1. rhombohedral trinickel carbide, biaxial ε_∥ = +2%, (10-10) plane: HSE volume 10 Å³ per atom
2. Sn5Ge4Si (space group I-4): GFN1-xTB (tight binding) highest zone-centre vibration of the computed cell 322.9 cm⁻¹
3. MgCd4S2Se3 (space group R3m): PET-MAD-S 1.6+D3(BJ) (machine-learned potential) bulk modulus 54 GPa
4. BiSbO4 (space group Cm): DD-PBE0 calculated band gap 4.1 eV